Oxygen replacing sulfur (site 2 of 2) in As1 Ga1 S2 Y4 [P2/m] (1 out of 8) was studied in r2SCAN+D3(BJ)-ATM, where its electronic DOS in a window of about ±0.4 eV centered on the Fermi energy equals 0.295 states/eV per atom.
Within mBEEF, nickel replacing germanium in A15 Nb₃Ge (1 out of 8) is found to have an electronic DOS in a window of about ±0.4 eV centered on the Fermi energy of 1.044 states/eV per atom.
A neutral Sn-on-Fe antisite in Sc2FeSiSn [C2/m] (30-atom cell) was studied in HSE06, where its electronic DOS in a window of about ±0.4 eV centered on the Fermi energy equals 0.406 states/eV per atom.
Within HSE06, Fe substituting for Mn (15-fold site) in Mn5Si3 [P63/mcm] (1 in 20) is found to have an electronic DOS in a window of about ±0.4 eV centered on the Fermi energy of 0.254 states/eV per atom.
Pd substituting for Nb in NbRh3 [Pm-3m] (25% Pd) was studied in LDA (VWN), where its electronic DOS in a window of about ±0.4 eV centered on the Fermi energy equals 0.999 states/eV per atom.
Within AM05, Sc1 Se2 Y1 [Cm] is found to have an electronic DOS in a window of about ±0.4 eV centered on the Fermi energy of 0.451 states/eV per atom.
Within r2SCAN, Mg2 Si2 Y1 [P2/m] is found to have an electronic DOS in a window of about ±0.4 eV centered on the Fermi energy of 0.310 states/eV per atom.
Phosphorus replacing copper in Ba2 Cu1 O3 [Immm] (doped with 20% phosphorus) was studied in SCAN+rVV10 (remark: doubtful: the average over energy may be far from the value at the Fermi level itself, and can even change the other way), where its electronic DOS in a window of about ±0.4 eV centered on the Fermi energy equals 0.124 states/eV per atom.
Gallium replacing silicon in Ba2 Pt5 Si1 [I4mm] (1 out of 4) was studied in r2SCAN, where its electronic DOS in a window of about ±0.4 eV centered on the Fermi energy equals 0.355 states/eV per atom.
Within rev-vdW-DF2, a neutral Ni vacancy (4-fold site) in Ni2HfGe2 [P4/nmm] (40-atom cell) is found to have an electronic DOS in a window of about ±0.4 eV centered on the Fermi energy of 0.439 states/eV per atom.
Within PBEsol, a neutral platinum-on-hafnium antisite defect in Hf2 Pt9 Ti1 [P4/mmm] (48 atoms/cell) is found to have an electronic DOS in a window of about ±0.4 eV centered on the Fermi energy of 0.424 states/eV per atom.
Iodine replacing tellurium (site 1 of 2) in mitrofanovite Pt₃Te₄ (1 out of 16) was studied in v2-sregTM, where its electronic DOS in a window of about ±0.4 eV centered on the Fermi energy equals 0.360 states/eV per atom.